{"compound": "monoclinic In₂Ga₃As₅", "space_group": "Cm, monoclinic", "system": "neutral interstitial gallium, relative to the pure elements, supercell of 30 atoms", "method": "vdW-DF-C09", "remark": "doubtful: it includes the strain energy of another functional's geometry", "defect formation enthalpy ΔH_f [eV]": 2.4}
{"compound": "B11 TiAu", "space_group": "P4/nmm, tetragonal", "system": "platinum substituting for titanium, site fraction 1/16", "method": "LDA", "remark": "doubtful: it includes the strain energy of another functional's geometry", "ΔE_sub [eV]": 0.5}
{"compound": "orthorhombic ZrAuGaSn", "space_group": "Pmmm, orthorhombic", "system": "zinc substituting for gallium, site fraction 1/8", "method": "r2SCAN+D3(BJ)", "ΔE_sub [eV]": 0.0}
{"compound": "monoclinic Ti₃Zr₂C₂N₃", "space_group": "C2/m, monoclinic", "method": "TASK", "calculated bandgap energy [eV]": 0.0}
{"compound": "Hg2Al7InSb8Te2", "space_group": "Pm", "method": "HSE06", "remark": "doubtful: it includes the strain energy of another functional's geometry", "alloy formation enthalpy from the R3m parent compounds HgIn₄Sb₄Te and HgAl₄Sb₄Te [meV/atom]": 2.027}
{"compound": "orthorhombic ZrTi₂N₄", "space_group": "Cmcm, orthorhombic", "system": "gallium substituting for titanium, site fraction 1/12", "method": "r2SCAN", "ΔE_sub [eV]": 5.0}
{"compound": "rhombohedral tricalcium tungstate", "space_group": "R-3, rhombohedral", "system": "tantalum substituting for tungsten (site 1 of 2), site fraction 1/4", "method": "r2SCAN", "total spin moment per cell [μB]": 1, "highest spin moment of any atom [μB]": 0.100}
{"compound": "monoclinic CoTeBr", "space_group": "C2/m, monoclinic", "system": "sheet, 1-layer", "method": "rVV10", "energy of cleavage [J/m^2]": 0.4}
{"compound": "hexagonal Nb₂Cu₃Al", "space_group": "P6₃/mmc, hexagonal", "system": "(10-10) surface plane, thickness t = 8.5 Å", "method": "PBEsol", "vacuum work function [eV]": 4.0}
{"compound": "monoclinic NbFe₂Te₃", "space_group": "P2₁/m, monoclinic", "method": "rVV10", "bulk modulus B [GPa]": 36}
{"compound": "MnSn", "space_group": "P6/mmm", "system": "(10-11) surface, 7.4 Å film", "method": "r2SCAN", "mean nearest-neighbour (NN) spacing [Å]": 2.698, "vertical distance between the film's topmost and bottommost nuclei [Å]": 7.425, "minimum nearest-neighbour distance [Å]": 2.669}
{"compound": "tetragonal Ti₂In", "space_group": "I4/mmm, tetragonal", "system": "zinc substituting for indium, site fraction 1/9", "method": "PBEsol", "DOS within ~0.4 eV of E_F [states/eV per atom]": 0.939}
{"compound": "hexagonal ScOsGe", "space_group": "P-62m, hexagonal", "system": "arsenic substituting for germanium (next to 6 Os and 3 Sc), site fraction 1/9", "method": "HSE06", "ΔE_sub [eV]": 0.3}
{"compound": "tetragonal MnCo₄Al₅", "space_group": "P4/mmm, tetragonal", "method": "HSE06", "net spin moment [Bohr magnetons per atom]": 0.6}
{"compound": "tetragonal MgRh₂Al", "space_group": "P4/mmm, tetragonal", "method": "PBEsol", "enthalpy of formation [eV/atom]": -0.8}
{"compound": "NaFeAlH6", "space_group": "P312", "system": "neutral F interstitial, 72-atom cell, from the pure elements", "method": "r2SCAN", "defect formation enthalpy ΔH_f [eV]": -3.2}
{"compound": "rhombohedral Ni₃Si₄", "space_group": "R-3m, rhombohedral", "system": "(11-20) surface plane, thickness t = 5.4 Å", "method": "HSE06", "DOS within ~0.2 eV of E_F [states/eV per atom]": 0.253}
{"compound": "δ-Pd₂Al₃", "method": "MS-PBEl", "DOS within ~0.4 eV of E_F [states/eV per atom]": 0.235}
{"compound": "CuAu-type copper indium sulfide", "method": "B1WC", "calculated widest band gap in the vicinity of the Fermi level [eV]": 1.046, "calculated E_LUMO − E_HOMO [eV]": 1.046, "expt.": "CuInS2 (I-42d): band gap = 1.54 eV (direct)"}
{"compound": "hexagonal Sr₃Ca₃As₄P₂", "space_group": "P-62m, hexagonal", "system": "neutral arsenic-on-phosphorus antisite defect, relative to the pure elements, supercell of 36 atoms", "method": "PET-OMat-S (machine-learned potential)", "defect formation enthalpy ΔH_f [eV]": 0.0}
{"compound": "ScPtAgIn", "system": "(110) film, about 12 Å thick, with Hg for the outermost Ag", "method": "MS0", "remark": "doubtful", "DOS within ~0.2 eV of E_F [states/eV per atom]": 0.447}
{"compound": "Au2Ag3", "space_group": "C2/m", "system": "neutral Au vacancy, 30-atom cell", "method": "HSE06", "DOS within ~0.4 eV of E_F [states/eV per atom]": 0.217}
{"compound": "monoclinic WOBr₂I₂", "space_group": "C2/m, monoclinic", "method": "rVV10", "bulk modulus B [GPa]": 31}
{"compound": "Ti7As2S2", "space_group": "Imm2", "method": "HSE12s", "DOS within ~0.4 eV of E_F [states/eV per atom]": 0.483}